tetragonal Ca₅Ge₃H (I4/mcm) by r²SCAN -> magnetic moment per atom 0.10 μB/atom
orthorhombic Sc₂GeS₄ (Pnma) by r²SCAN -> cell volume per atom 21.2 A^3/atom
Ca2ZrO4 (Pbam) by r2SCAN+rVV10 -> magnetic moment per atom 0.00 μB/atom
orthorhombic Si₂Te (010) surface (Cmcm) by r2SCAN+rVV10 -> surface energy σ 0.17 J/m²